* P-3m1 HfS$_2$ doped with 1.7×10^21 cm^-3 Ta on Hf sites (11.1% substitution), non-SOC calculation, bulk layered phase, ordered array of charge-neutral dopants, undoped lattice constants from r2SCAN+rVV10: LAK on r2SCAN+rVV10 geometries (remark: not checked against measurements) first moment of the majority-spin Ta d-derived conduction-band level, measured from the VBM 1.63 eV, bottom of the majority-spin Ta d level in the conduction band, above the valence band edge 1.30 eV, upper band edge of the majority-channel Ta d states in the conduction band relative to the VBM 1.90 eV, majority-spin CB Ta d level occupation 30 %, fraction on Ta of the Ta d level in the majority-spin conduction band 50 %
* tantalum-doped cubic SrTiO$_3$ (space group Pm-3m), 12.5% Ti-site substitution, 2.1×10²¹ cm⁻³, neutral dopants in a periodic supercell, undoped r2SCAN lattice parameters, without SOC: TASK on r2SCAN geometries (remark: not checked against measurements; forms that distort the whole host were lower) first moment of the majority-spin Ta d-derived conduction-band level, measured from the VBM 5.88 eV, bottom of the majority-spin Ta d level in the conduction band, above the valence band edge 5.55 eV, upper band edge of the majority-channel Ta d states in the conduction band relative to the VBM 6.28 eV, majority-spin CB Ta d level occupation 0.0 %, fraction on Ta of the Ta d level in the majority-spin conduction band 59 %